Simulation summary

When CsLa8Zn4Ge3AsO9 [P21/m] is calculated with r²SCAN, the heat of formation is -2.39 eV per atom. We ran r2SCAN+rVV10 on monoclinic GaTaMo2Te3 [P21/m, no. 11] and found that its mass per unit volume is 7.88 g/cm³, its energy relative to competing phases is 142 meV atom⁻¹ and its cohesion energy is 4.62 eV per atom. When the (001) surface plane of tetragonal ThMnSi [P4/nmm, no. 129] is calculated with r²SCAN, the r2SCAN E_ads(CH4, molecular) is -0.11 eV. When monoclinic RbKHfO2(O2) [P21/c, no. 14] is calculated with r²SCAN, the total magnetic moment per atom is 0.00 μB/atom. When tetragonal La4GeS3 [I4/mmm, no. 139] is calculated with r2SCAN+rVV10, the total magnetic moment per atom is 0.00 μB/atom. When WC-type MoN is calculated with r²SCAN, the total magnetic moment per atom is 0.00 μB/atom. We ran r2SCAN+rVV10 on NaBeP [P63/mmc] and found that its mass per unit volume is 2.07 g/cm³, its energy relative to competing phases is -114 meV atom⁻¹ and its cohesion energy is 3.45 eV per atom. When Cs2Mg25H52 [P1] is calculated with r2SCAN+rVV10, the mass per unit volume is 1.72 g/cm³, the energy relative to competing phases is 17 meV atom⁻¹ and the cohesion energy is 2.40 eV per atom. When the (110) surface of LiGa4Al12As16 [I-43m] is calculated with r²SCAN, the r2SCAN E_ads(NH3, molecular) is -1.63 eV. When a dilute Cu solute in Ti2TaMoC4 [I-4m2] is calculated with r²SCAN, the enthalpy of dissolution per Cu atom is 2.07 eV, the dissolution energy of copper at saturation is 2.07 eV, the Cu impurity relaxation volume Ω_rel is 9.0 Å3 and the heat of solution at saturation minus that from the element is 0.00 eV. We ran r²SCAN on orthorhombic Fe3B4 [Immm, no. 71] and found that its bulk elastic modulus is 265 GPa. When NaLiCaMo6Se8 [P1] is calculated with r²SCAN, the heat of formation is -0.93 eV per atom. We ran r2SCAN, with faces that a learned potential relaxed and DFT didn't on Ti4Ga2C3 [P-3m1] and found that its 5 nm particle formation energy from slabs optimized with a machine learning potential rather than DFT is -0.610 eV per atom. When monoclinic TlCd2O2(BO3) [C2/m, no. 12] is calculated with r²SCAN, the elastic shear modulus is 37 GPa and the elastic modulus is 102 GPa. We ran r2SCAN+U on monoclinic SrCa3Mn8O16 [Pm, no. 6] and found that its mass per unit volume is 4.85 g/cm³ and its energy relative to competing phases is 50 meV atom⁻¹. We ran r²SCAN on the (0001) surface of Tc3RuO [P-3m1] and found that its surface energy is 0.04 J/m^2. We ran r2SCAN+rVV10 on rhombohedral Ba2PF [R-3m, no. 166] and found that its bulk elastic modulus is 34 GPa. When hexagonal TiCuSn [P63mc, no. 186] is calculated with r²SCAN, the elastic shear modulus is 56 GPa and the elastic modulus is 142 GPa. We ran r²SCAN on Ba2SrCaU4Pt8 [Cmm2] and found that its mass per unit volume is 11.97 g/cm³, its energy relative to competing phases is 26 meV atom⁻¹, its cohesion energy is 5.56 eV per atom and its DOS(EF) is 0.88 per eV per atom. We ran r2SCAN+rVV10 on hexagonal Sc5B8Bi2 [P-6m2, no. 187] and found that its theoretical band gap is 0.00 eV. When the (01-12) surface plane of trigonal La4O4TeS [P-3m1, no. 164] is calculated with r²SCAN, the ionization energy is 3.68 eV. When the (0001) surface of WBSe3 [P-3m1] is calculated with r2SCAN+rVV10, the surface energy is 0.14 J/m^2. We ran r²SCAN on tetragonal ZrIrPt2 [P4/mmm, no. 123] and found that its elastic shear modulus is 127 GPa and its elastic modulus is 326 GPa. When hexagonal Hf3SbN2 [P63/mmc, no. 194] is calculated with r²SCAN, the mass per unit volume is 12.76 g/cm³, the energy relative to competing phases is 202 meV atom⁻¹, the cohesion energy is 6.49 eV per atom and the DOS(EF) is 0.46 per eV per atom. When BiAlSnO6 [P42nm] is calculated with r2SCAN+rVV10, the heat of formation is -1.95 eV per atom. We ran r²SCAN on RbAlW2O8 [P-3m1] and found that its total magnetic moment per atom is 0.00 μB/atom. We ran HSE06 on tetragonal AgBF4 [I-4, no. 82] and found that its theoretical band gap is 5.19 eV. We ran r2SCAN+rVV10 on monoclinic CaLaMgFeO6 [Pc, no. 7] and found that its total magnetic moment per atom is 0.00 μB/atom. We ran r²SCAN on CsBaMnCrN4 [Pbcm] and found that its heat of formation is -0.71 eV per atom. When monoclinic Sc25Te36 [C2/m, no. 12] is calculated with r2SCAN+rVV10, the heat of formation is -1.41 eV per atom. We ran r2SCAN+rVV10 on monoclinic GdBi8Ge7SbTe19 [Cm, no. 8] and found that its mass per unit volume is 7.10 g/cm³, its energy relative to competing phases is 59 meV atom⁻¹ and its cohesion energy is 3.11 eV per atom. When the (102) surface plane of monoclinic SrSn5As4 [P2/m, no. 10] is calculated with r²SCAN, the surface energy is 0.33 J/m^2.